DFT results

## YOs2Al2B [P4/mmm]
BLYP results
E_f: -0.60 eV atom⁻¹

## ScHfAl [P4/nmm]
HSE06 results
E_f: -0.23 eV atom⁻¹